Computed values

1. amorphous InGaZnO4, O atom (bonded to 2 In and 1 Ga; 3.49 Å from the defect) at interstitial H (charge +1; as a hydroxyl; nearest metals Zn at 2.5 Å, Zn at 2.5 Å, In at 2.6 Å, In at 2.8 Å and In at 3.1 Å): HSE06 on r2SCAN geometries (remark: such values missed their lab check; a learned potential made the glass; includes a lasting rearrangement of the glass) oxygen-17 quadrupolar coupling C_Q 6.37 MHz
2. aniline adsorbed on amorphous HfO2 with 6.7 OH per nm², coverage 0.84 × 10¹⁴ cm⁻², molecular state: rev-vdW-DF2//r2SCAN+rVV10 (remark: not checked against measurements; one small patch, and a learned potential made the glass) E_slab+ads − E_slab − E_ads,free -1.15 eV
3. tetragonal CuAl2 (#140), I hopping between interstitial positions, kick-out path with I replacing lattice Al, fastest axis [001], HI and H2 partial pressures of 1 bar each, dilute limit, compound formation neglected: r2SCAN + harmonic transition-state theory (remark: not checked against measurements; the small cell strains the interstitial, raising its energy; the small cell strains the saddle, raising its energy; the whole cell distorts at a saddle, so it may depend much on the cell's size; one saddle of the network is mostly a move of host atoms, with an assumed prefactor) common logarithm of the permeability coefficient in atoms per metre per second at 100 °C -55.7, common logarithm of the permeability coefficient in atoms per metre per second at 400 °C -23.4, common logarithm of the permeability coefficient in atoms per metre per second at 800 °C -8.3
4. bare Cu(111) surface, reaction imidazole → C3H3N2* + H* (by C-H scission), supercell area 0.88 nm², p_gas = 10 Pa: transition-state theory on r2SCAN+rVV10 (remark: this method missed its lab check on sticking probabilities; assumes that the H is carried off) log10 of net reaction events per site per second at 150 °C, disregarding competing reactions 0.6, log10 of net reaction events per site per second at 250 °C, disregarding competing reactions 0.5, log10 of net reaction events per site per second at 350 °C, disregarding competing reactions 0.5, log10 of net reaction events per site per second at 450 °C, disregarding competing reactions 0.5